Simulation summary

compound  space group  system  method  remark  result
oxygen vacancy in amorphous In–Sn–O (In:Sn = 1:1)  -  avg. over sites  HSE06 hybrid DFT  a learned potential made the glass; not checked against measurements; the RPA puts such levels lower in energy; some of its traps are shallow in r2SCAN, and may ionise in a larger cell  trap depth Ec − Et (0/2+) -0.40 eV; EC − ε(+2/0) after any downhill hop in each charge state -0.52 eV; depth of the +2/0 charge-transition level below the conduction-band minimum, same site for both charge states -0.15 eV
amorphous indium zinc oxide (2:1 In:Zn) with one O replaced by F  -  at an O site with original In–O bond lengths of 2.05, 2.11 and 2.13 Å  DD-PBE0  a learned potential made the glass; not checked against measurements; one site in one model; one of its charges may have a lower form; includes a lasting rearrangement of the glass  trap depth Ec − Et (-/+) -0.31 eV
Cl on O's site in amorphous InGaZnO4  -  at an O site originally bonded to Ga at 1.83 Å, Zn at 1.93 Å, Zn at 1.96 Å  HSE06 (relaxed in HSE06)  a learned potential made the glass; not checked against measurements; one site in one model; one of its charges may have a lower form; includes a lasting rearrangement of the glass  trap depth Ec − Et (-/+) -1.49 eV
amorphous indium gallium oxide (1:5 In:Ga) with one O replaced by F  -  at an O site with original Ga–O bond lengths of 1.85, 1.85 and 1.89 Å  HISS  a learned potential made the glass; not checked against measurements; one site in one model; one of its charges may have a lower form; the ion has left its site, so it's more like an interstitial near a neutral vacancy; includes a lasting rearrangement of the glass  trap depth Ec − Et (-/+) -0.18 eV
self-trapped holes (a peroxide at charge +2) in amorphous In-Ga-Zn oxide (In:Ga:Zn = 5:1:3)  -  residing within a few Å of oxygen at the upper edge of the valence band, initially bound to zinc at 1.89 Å and to indium at 2.07, 2.24 and 2.24 Å  DD-PBE0  a learned potential made the glass; not checked against measurements, and a related check on crystals missed; a single hole may be bound too weakly; one site in one model  trap depth Ec − Et (+/2+) 1.13 eV; trap level Et − Ev (+/2+) 1.53 eV
one H atom captured in an O vacancy in a-InSnZnO_x (In:Sn:Zn = 1:1:1)  -  avg. over sites  DD-PBE0  a learned potential made the glass; not checked against measurements; some of its traps are shallow in r2SCAN, and may ionise in a larger cell; at some sites another trap is over 1 eV lower  trap depth Ec − Et (-/+) -0.58 eV; EC − ε(+1/-1) after any downhill hop in each charge state -0.74 eV
substitutional Cl at the O site in amorphous Ga2O3  -  avg. over sites  HSE06 hybrid DFT  a learned potential made the glass; not checked against measurements  trap depth Ec − Et (-/+) 0.01 eV
O interstitial in amorphous In2O3  -  at a site where it rests at charge 0 as a peroxide ion, with O bonded to In at 2.20 Å, In at 2.49 Å, In at 2.58 Å, In at 2.65 Å, and O bonded to In at 2.21 Å, In at 2.27 Å, In at 2.31 Å  HISS  a learned potential made the glass; not checked against measurements, and a related check on crystals missed; one site in one model  trap depth Ec − Et (2-/0) 0.98 eV; trap level Et − Ev (2-/0) 1.87 eV
a-In-Ga-Zn-O (In:Ga:Zn = 1:4:1) containing an O_i defect  -  site hosting a peroxo group at defect charge 0, one O having Ga and In neighbors at 1.94 and 2.22 Å respectively, its partner two Ga at 1.93 and 2.27 Å  r2SCAN meta-GGA  a learned potential made the glass; not checked against measurements, and a related check on crystals missed; a single hole may be bound too weakly; one site in one model; a lower form of another sort isn't counted  trap depth Ec − Et (-/0) 1.22 eV; trap depth Ec − Et (2-/-) 1.61 eV; trap level Et − Ev (-/0) 0.72 eV; trap level Et − Ev (2-/-) 0.34 eV
a-In-Ga-Zn-O (In:Ga:Zn = 4:2:3) containing an O_i defect  -  site hosting a peroxo group at defect charge 0, one O having Zn and In neighbors at 1.91 and 2.18 Å respectively, its partner three In at 2.22, 2.28 and 2.31 Å  DD-PBE0  a learned potential made the glass; not checked against measurements, and a related check on crystals missed; a single hole may be bound too weakly; one site in one model; a lower form of another sort isn't counted  trap depth Ec − Et (-/0) 1.12 eV; trap depth Ec − Et (2-/-) 1.79 eV; trap level Et − Ev (-/0) 1.88 eV; trap level Et − Ev (2-/-) 1.21 eV
O interstitial in amorphous Ga-Zn-O (Ga:Zn = 1:1)  -  at a site where it rests at charge 0 as a peroxide ion, with O bonded to Zn at 1.96 Å, Zn at 2.07 Å, and O bonded to Zn at 2.03 Å, Zn at 2.16 Å, Zn at 2.19 Å, Zn at 2.42 Å  HISS  a learned potential made the glass; not checked against measurements, and a related check on crystals missed; one site in one model; may include the glass's own relaxation  trap depth Ec − Et (2-/0) 1.89 eV; trap level Et − Ev (2-/0) 1.79 eV
tetragonal BaTiO3  P4mm  W on Ti's site  DD-RSH-CAM  the perfect host is probably unstable at 0 K; spin-orbit coupling matters here, and is left out; less sure for a partly filled d or f shell  trap depth Ec − Et (0/+) 0.41 eV